Relaxed structures from a DFT study of HF adsorbed on Si-terminated NbSi2(10-12) precovered with 16.3 F per nm²

They can include metastable forms and reference structures, such as a clean host or a free molecule. Learned potentials proposed many of the starting structures, and made any amorphous part.

A slab (F26HNb27Si60), relaxed in rev-vdW-DF2 with the first 45 atoms held:
114
Lattice="14.3393 0 0 -4.658 10.7008 0 0 0 25" pbc="T T F"
Si 10.837 1.617 6
Si 6.56 2.243 6.037
Si -0.275 5.184 6
Si 9.787 5.81 6.037
Si 2.952 8.751 6
Si -1.325 9.377 6.037
Si 13.782 0.504 6.487
Si 2.67 4.071 6.487
Si 5.897 7.638 6.487
Nb 8.364 0.541 6.881
Si 4.105 1.081 6.863
Nb 11.592 4.108 6.881
Si 7.332 4.648 6.863
Nb 0.479 7.674 6.881
Si 10.559 8.215 6.863
Nb 0.284 2.986 7.313
Nb 3.511 6.553 7.313
Nb 6.738 10.12 7.313
Nb 1.702 0.082 7.744
Nb 4.929 3.648 7.744
Nb 8.156 7.215 7.744
Si 9.119 3.031 7.763
Si -1.993 6.598 7.763
Si 1.234 10.165 7.763
Si 12.238 1.901 8.138
Si 1.126 5.468 8.138
Si 4.353 9.035 8.138
Si 6.803 2.023 8.588
Si 2.526 2.649 8.626
Si 10.03 5.59 8.588
Si 5.753 6.216 8.626
Si -1.082 9.157 8.588
Si 8.981 9.783 8.626
Si 9.748 0.911 9.076
Si -1.364 4.478 9.076
Si 1.863 8.045 9.076
Nb 4.331 0.947 9.47
Si 0.071 1.487 9.451
Nb 7.558 4.514 9.47
Si 3.298 5.054 9.451
Nb 10.785 8.081 9.47
Si 6.525 8.621 9.451
Nb 10.589 3.393 9.901
Nb -0.523 6.96 9.901
Nb 2.704 10.526 9.901
Nb 11.982 0.508 10.268
Si 5.115 3.393 10.346
Nb 0.892 4.066 10.338
Si 8.321 6.989 10.347
Nb 4.095 7.61 10.365
Si -2.779 10.569 10.416
Si 11.398 5.879 10.706
Si 8.19 2.309 10.772
Si 0.307 9.44 10.776
Si 1.676 6.5 11.036
Si 12.866 3.108 11.189
Si 5.995 6.012 11.19
Si 9.219 9.611 11.167
Si 4.95 10.168 11.217
Si 2.77 2.398 11.256
Si 8.95 4.93 11.649
Si 5.755 1.334 11.702
Si -2.143 8.466 11.664
Nb 3.595 4.896 11.936
Nb 0.26 1.355 12.043
Nb 6.793 8.516 11.974
Si 10.348 1.818 12.074
Si -0.855 5.516 12.086
Si 2.396 9.263 12.124
Nb 6.69 3.824 12.447
Nb 9.863 7.404 12.393
Nb 3.502 0.232 12.555
Si 12.32 0.051 12.818
Nb 11.137 4.438 12.831
Nb 8.002 0.816 12.942
Nb 0.08 7.921 12.88
Si 1.162 4.484 13.018
Si 2.774 7.141 12.988
F 7.77 7.29 13.549
Si 12.342 2.23 13.57
F 4.544 3.801 13.615
F 0.634 2.99 13.675
F 5.471 8.426 13.752
F 9.838 8.943 14.105
Si -3.958 10.548 14.123
Si 3.962 2.218 14.242
Si 7.123 5.761 14.198
Si 4.555 9.685 14.417
Si -2.904 6.72 14.511
F -1.4 7.484 14.55
F -2.379 10.119 14.469
Si 8.155 3.222 14.59
F 9.718 3.863 14.573
Si 0.368 10.355 14.647
F 6.574 0.273 14.731
Si 1.777 5.905 14.779
F 8.748 1.674 14.888
F 11.975 5.178 14.883
F 0.806 8.748 14.869
F 5.791 6.209 14.954
F 2.722 2.734 15.118
F 12.522 2.308 15.17
F 5.167 2.302 15.319
F 8.261 5.842 15.336
F 3.642 8.787 15.399
F 5.67 10.268 15.453
F 0.214 0.319 15.565
F 3.053 5.464 15.637
F 0.695 6.243 15.909
F 10.872 7.195 15.919
F 7.621 3.455 16.077
F 7.772 8.706 16.105
F -0.205 10.577 16.123
H 7.08 9.341 16.153

A slab (F26HNb27Si60), relaxed in rev-vdW-DF2 with the first 45 atoms held:
114
Lattice="14.3393 0 0 -4.658 10.7008 0 0 0 25" pbc="T T F"
Si 10.837 1.617 6
Si 6.56 2.243 6.037
Si -0.275 5.184 6
Si 9.787 5.81 6.037
Si 2.952 8.751 6
Si -1.325 9.377 6.037
Si 13.782 0.504 6.487
Si 2.67 4.071 6.487
Si 5.897 7.638 6.487
Nb 8.364 0.541 6.881
Si 4.105 1.081 6.863
Nb 11.592 4.108 6.881
Si 7.332 4.648 6.863
Nb 0.479 7.674 6.881
Si 10.559 8.215 6.863
Nb 0.284 2.986 7.313
Nb 3.511 6.553 7.313
Nb 6.738 10.12 7.313
Nb 1.702 0.082 7.744
Nb 4.929 3.648 7.744
Nb 8.156 7.215 7.744
Si 9.119 3.031 7.763
Si -1.993 6.598 7.763
Si 1.234 10.165 7.763
Si 12.238 1.901 8.138
Si 1.126 5.468 8.138
Si 4.353 9.035 8.138
Si 6.803 2.023 8.588
Si 2.526 2.649 8.626
Si 10.03 5.59 8.588
Si 5.753 6.216 8.626
Si -1.082 9.157 8.588
Si 8.981 9.783 8.626
Si 9.748 0.911 9.076
Si -1.364 4.478 9.076
Si 1.863 8.045 9.076
Nb 4.331 0.947 9.47
Si 0.071 1.487 9.451
Nb 7.558 4.514 9.47
Si 3.298 5.054 9.451
Nb 10.785 8.081 9.47
Si 6.525 8.621 9.451
Nb 10.589 3.393 9.901
Nb -0.523 6.96 9.901
Nb 2.704 10.526 9.901
Nb 11.982 0.507 10.267
Si 5.116 3.397 10.347
Nb 0.887 4.063 10.334
Si 8.32 6.986 10.345
Nb 4.095 7.616 10.353
Si -2.777 10.563 10.418
Si 11.416 5.879 10.711
Si 8.19 2.306 10.772
Si 0.311 9.437 10.811
Si 1.671 6.503 11.036
Si 12.861 3.097 11.187
Si 5.998 6.016 11.187
Si 9.218 9.605 11.161
Si 4.95 10.165 11.214
Si 2.77 2.401 11.259
Si 8.957 4.929 11.646
Si 5.756 1.332 11.703
Si -2.129 8.464 11.673
Nb 0.258 1.339 12.036
Nb 3.595 4.899 11.959
Nb 6.797 8.515 11.971
Si 10.347 1.817 12.076
Si -0.833 5.498 12.099
Si 2.433 9.245 12.11
Nb 6.696 3.823 12.447
Nb 9.863 7.402 12.389
Nb 3.496 0.238 12.565
Si 12.316 0.05 12.821
Nb 11.142 4.441 12.835
Nb 8.009 0.81 12.942
Nb 0.135 7.884 12.919
Si 1.213 4.342 12.968
Si 2.801 7.134 12.968
Si 12.342 2.23 13.573
F 4.585 3.812 13.603
F 7.767 7.284 13.558
F 0.678 2.879 13.681
F 5.472 8.419 13.721
F 9.805 8.929 14.124
Si -3.97 10.531 14.113
Si 3.969 2.238 14.247
Si 7.091 5.753 14.206
Si 4.595 9.691 14.425
Si 11.41 6.721 14.517
F -2.393 10.103 14.465
Si 8.148 3.214 14.598
F 9.697 3.883 14.574
F -1.45 7.508 14.562
F 6.585 0.248 14.724
Si 1.307 5.938 14.682
Si 0.364 10.366 14.668
F 8.755 1.671 14.886
F 11.929 5.175 14.886
F 5.731 6.221 14.901
F 0.78 8.761 14.934
F 2.781 2.847 15.136
F 12.557 2.328 15.165
F 5.214 2.278 15.275
F 8.18 5.873 15.388
F 3.667 8.795 15.392
F 5.737 10.258 15.402
F 0.202 0.305 15.554
F 2.616 5.885 15.647
F 0.165 5.759 15.8
F 10.819 7.184 15.92
F 7.621 3.448 16.082
F -0.218 10.624 16.134
H 3.933 5.1 16.767
F 4.624 4.56 17.097

A slab (F26HNb27Si60), relaxed in rev-vdW-DF2 with the first 45 atoms held:
114
Lattice="14.3393 0 0 -4.658 10.7008 0 0 0 25" pbc="T T F"
Si 10.837 1.617 6
Si 6.56 2.243 6.037
Si -0.275 5.184 6
Si 9.787 5.81 6.037
Si 2.952 8.751 6
Si -1.325 9.377 6.037
Si 13.782 0.504 6.487
Si 2.67 4.071 6.487
Si 5.897 7.638 6.487
Nb 8.364 0.541 6.881
Si 4.105 1.081 6.863
Nb 11.592 4.108 6.881
Si 7.332 4.648 6.863
Nb 0.479 7.674 6.881
Si 10.559 8.215 6.863
Nb 0.284 2.986 7.313
Nb 3.511 6.553 7.313
Nb 6.738 10.12 7.313
Nb 1.702 0.082 7.744
Nb 4.929 3.648 7.744
Nb 8.156 7.215 7.744
Si 9.119 3.031 7.763
Si -1.993 6.598 7.763
Si 1.234 10.165 7.763
Si 12.238 1.901 8.138
Si 1.126 5.468 8.138
Si 4.353 9.035 8.138
Si 6.803 2.023 8.588
Si 2.526 2.649 8.626
Si 10.03 5.59 8.588
Si 5.753 6.216 8.626
Si -1.082 9.157 8.588
Si 8.981 9.783 8.626
Si 9.748 0.911 9.076
Si -1.364 4.478 9.076
Si 1.863 8.045 9.076
Nb 4.331 0.947 9.47
Si 0.071 1.487 9.451
Nb 7.558 4.514 9.47
Si 3.298 5.054 9.451
Nb 10.785 8.081 9.47
Si 6.525 8.621 9.451
Nb 10.589 3.393 9.901
Nb -0.523 6.96 9.901
Nb 2.704 10.526 9.901
Nb 11.982 0.51 10.267
Si 5.115 3.393 10.347
Nb 0.893 4.067 10.339
Si 8.32 6.989 10.347
Nb 4.095 7.609 10.364
Si -2.778 10.568 10.415
Si 11.396 5.879 10.71
Si 8.189 2.309 10.772
Si 0.309 9.44 10.777
Si 1.676 6.502 11.039
Si 12.867 3.106 11.183
Si 5.995 6.011 11.19
Si 9.22 9.613 11.168
Si 4.949 10.169 11.218
Si 2.77 2.397 11.256
Si 8.951 4.933 11.649
Si 5.755 1.333 11.703
Si -2.145 8.466 11.666
Nb 3.595 4.896 11.935
Nb 0.261 1.356 12.045
Nb 6.791 8.516 11.972
Si 10.347 1.82 12.077
Si -0.858 5.515 12.086
Si 2.4 9.267 12.127
Nb 6.69 3.825 12.447
Nb 9.858 7.406 12.396
Nb 3.502 0.23 12.554
Si 12.314 0.054 12.817
Nb 11.136 4.432 12.834
Nb 8.004 0.819 12.946
Nb 0.08 7.92 12.88
Si 1.163 4.493 13.019
Si 2.78 7.146 12.989
Si 12.355 2.236 13.563
F 4.542 3.796 13.615
F 7.764 7.298 13.561
F 0.635 2.997 13.675
F 5.459 8.412 13.726
F 9.801 8.946 14.123
Si -3.965 10.547 14.123
Si 3.957 2.214 14.241
Si 7.116 5.754 14.199
Si 4.604 9.703 14.427
Si -2.905 6.721 14.509
F -2.391 10.1 14.464
Si 8.152 3.217 14.601
F 9.703 3.878 14.56
F -1.396 7.476 14.551
Si 0.369 10.351 14.647
F 6.574 0.269 14.728
Si 1.79 5.908 14.782
F 8.74 1.673 14.892
F 11.965 5.179 14.89
F 5.78 6.208 14.947
F 0.808 8.744 14.867
F 2.717 2.73 15.117
F 12.565 2.295 15.18
F 5.162 2.294 15.318
F 8.238 5.869 15.354
F 3.683 8.824 15.418
F 5.765 10.27 15.383
F 0.21 0.305 15.573
F 3.064 5.455 15.635
F 0.708 6.243 15.913
F 10.869 7.207 15.915
F 7.59 3.469 16.069
F -0.211 10.57 16.12
H 11.342 2.39 16.678
F 10.53 2.596 17.099

A slab (F26HNb27Si60), relaxed in rev-vdW-DF2 with the first 45 atoms held:
114
Lattice="14.3393 0 0 -4.658 10.7008 0 0 0 25" pbc="T T F"
Si 10.837 1.617 6
Si 6.56 2.243 6.037
Si -0.275 5.184 6
Si 9.787 5.81 6.037
Si 2.952 8.751 6
Si -1.325 9.377 6.037
Si 13.782 0.504 6.487
Si 2.67 4.071 6.487
Si 5.897 7.638 6.487
Nb 8.364 0.541 6.881
Si 4.105 1.081 6.863
Nb 11.592 4.108 6.881
Si 7.332 4.648 6.863
Nb 0.479 7.674 6.881
Si 10.559 8.215 6.863
Nb 0.284 2.986 7.313
Nb 3.511 6.553 7.313
Nb 6.738 10.12 7.313
Nb 1.702 0.082 7.744
Nb 4.929 3.648 7.744
Nb 8.156 7.215 7.744
Si 9.119 3.031 7.763
Si -1.993 6.598 7.763
Si 1.234 10.165 7.763
Si 12.238 1.901 8.138
Si 1.126 5.468 8.138
Si 4.353 9.035 8.138
Si 6.803 2.023 8.588
Si 2.526 2.649 8.626
Si 10.03 5.59 8.588
Si 5.753 6.216 8.626
Si -1.082 9.157 8.588
Si 8.981 9.783 8.626
Si 9.748 0.911 9.076
Si -1.364 4.478 9.076
Si 1.863 8.045 9.076
Nb 4.331 0.947 9.47
Si 0.071 1.487 9.451
Nb 7.558 4.514 9.47
Si 3.298 5.054 9.451
Nb 10.785 8.081 9.47
Si 6.525 8.621 9.451
Nb 10.589 3.393 9.901
Nb -0.523 6.96 9.901
Nb 2.704 10.526 9.901
Nb 11.983 0.51 10.268
Si 5.114 3.392 10.346
Nb 0.892 4.066 10.339
Si 8.32 6.989 10.347
Nb 4.096 7.61 10.364
Si -2.779 10.568 10.415
Si 11.399 5.879 10.707
Si 8.19 2.307 10.77
Si 0.308 9.441 10.778
Si 1.675 6.501 11.037
Si 12.865 3.106 11.191
Si 5.997 6.012 11.189
Si 9.22 9.612 11.168
Si 4.95 10.17 11.218
Si 2.77 2.399 11.256
Si 8.951 4.932 11.648
Si 5.755 1.333 11.703
Si -2.144 8.466 11.666
Nb 3.595 4.898 11.937
Nb 0.261 1.353 12.043
Nb 6.792 8.516 11.972
Si 10.349 1.821 12.077
Si -0.854 5.516 12.087
Si 2.397 9.267 12.126
Nb 6.692 3.822 12.443
Nb 9.859 7.406 12.395
Nb 3.5 0.232 12.556
Si 12.315 0.052 12.82
Nb 11.135 4.439 12.832
Nb 8.005 0.817 12.945
Nb 0.082 7.922 12.88
Si 1.167 4.475 13.015
Si 2.781 7.146 12.985
Si 12.348 2.232 13.57
F 4.55 3.8 13.61
F 7.762 7.293 13.562
F 0.64 2.984 13.675
F 5.462 8.411 13.724
F 9.803 8.943 14.123
Si -3.966 10.545 14.122
Si 3.957 2.219 14.24
Si 7.11 5.751 14.19
Si 4.588 9.688 14.426
Si -2.904 6.721 14.507
F -2.391 10.1 14.463
Si 8.152 3.216 14.589
F 9.704 3.883 14.577
F -1.401 7.483 14.552
Si 0.368 10.357 14.65
F 6.575 0.273 14.73
Si 1.748 5.921 14.762
F 8.757 1.675 14.889
F 11.971 5.179 14.884
F 5.749 6.19 14.907
F 0.803 8.749 14.872
F 2.727 2.76 15.117
F 12.552 2.333 15.164
F 5.164 2.3 15.316
F 8.205 5.867 15.367
F 3.649 8.79 15.383
F 5.726 10.254 15.405
F 0.211 0.308 15.569
F 3.037 5.503 15.644
F 0.675 6.228 15.91
F 10.862 7.197 15.912
F 7.606 3.453 16.069
F -0.211 10.581 16.122
H 4.211 6.305 17.024
F 4.678 6.777 17.684
